Simulation summary

TiSe₃ (titanium triselenide) (P2₁/m, No. 11) by r2SCAN+D3(BJ) -> cell volume per atom 21.6 Å^3/atom
NaH₂S₂O₄ (C2, No. 5) by HSE (remark: doubtful: two programs disagree under PBEsol) -> lattice parameter a 15.19 Å
intermetallic Zr₂ZnIn, (100) surface slab, film thickness ca. 11 Å, Miller indices {110} in the underlying tetragonal lattice, Ga substitution at the outermost In positions by HSE03 -> computed bandgap energy 0.00 eV
Pd5Al3 (P63/mcm), neutral Al interstitial, 32-atom cell, Al-rich by GGA-PBEsol -> ΔE_f -1.14 eV
intermetallic Nb₈Ru (I4/mmm, No. 139) by BEEF-vdW -> N(E) within ~0.4 eV of E_F 1.014 states/eV per atom
delafossite YCuO₂ (R-3m, No. 166), Mo_Cu defect, 1 out of 13 by PBE0-1/3 -> computed width of the largest electronic gap close to E_F 3.382 eV, computed HOMO-LUMO energy gap ΔE_HL 3.382 eV, total magnetic moment per cell 5 μB, largest local magnetic moment (spin contribution) 3.561 μB [measured: undoped YCuO2 (phase not stated): optical gap = 3.5 eV]
MnHgSe2 (P63/mmc), neutral Se vacancy, 32-atom cell by PBEsol+DMFT -> largest screened d-shell local moment in the paramagnetic phase 3.618 μB, max. instantaneous d moment 3.774 μB
calcium silver oxide (CaAgO₂) (C2/m, No. 12) by r²SCAN -> heat of formation -1.77 eV/atom